Computed values

An In atom (neighbours O at 2.05, 2.13, 2.15, 2.28 and 2.29 Å; H at 1.92 Å; nearest metal In at 3.19 Å; 1.92 Å from the defect) at interstitial H (charge -1; as H on metal; nearest metals In at 1.9 Å, In at 2.1 Å, Ga at 2.3 Å, Ga at 2.6 Å and In at 2.8 Å) in In-Ga-Zn oxide (amorphous, 10:1:1 metal atomic ratio) was studied in r²SCAN (remark: not checked against measurements; a learned potential made the glass; usually not the lowest form at this charge; without the cell's charged background, about 0.2 eV higher per unit of positive charge; with the core hole its sign may differ), where its In 1s binding energy shift in the initial-state approximation, relative to the In mean in the pristine film equals -0.31 eV and its change in the atom's initial-state In 1s binding energy on introducing the defect equals -0.07 eV.
In diffusion via vacancies in trigonal Al3Ni2 in P-3m1, trigonal (starting from an In_Ni–V_Ni pair, whose minimum-energy arrangement puts In on the Al sublattice) was studied in optB86b-vdW on r2SCAN geometries (remark: not checked against measurements; the host rearranges differently round the pair and the lone vacancy), where its solute–vacancy binding enthalpy at 0 K (positive when the pair is bound) equals 0.86 eV.
Br on the N site (BrN) in monoclinic ordered Ga0.125Al0.875N in Cm, monoclinic (ordered alloy, 4b site with 3 Al and 1 Ga nearest neighbors at an average distance of 1.90 Å) was studied in DD-RSH-CAM, where its nearest-neighbour Br–Al distance, charge state +2 equals 2.34 Å, its off-center displacement of Br (charge state +2) equals 0.11 Å, its nearest-neighbour Br–Al distance, charge state +1 equals 2.34 Å, its off-center displacement of Br (charge state +1) equals 0.14 Å, its nearest-neighbour Br–Al distance, charge state 0 equals 2.34 Å and its off-center displacement of Br (charge state 0) equals 0.18 Å.
SiH4 on Si-terminated tetragonal WSi2(112) in the presence of preadsorbed tungsten (18.5 × 10¹⁴ atoms/cm²) (1.24 nm² surface supercell) was studied in RPBE//rev-vdW-DF2 (remark: the same calculation in rev-vdW-DF2 missed its lab check on clean surfaces; an adsorbed state may be short-lived; it may split as it lands; the layer is metastable), where its adsorbate binding energy (negative = attractive) equals -2.29 eV.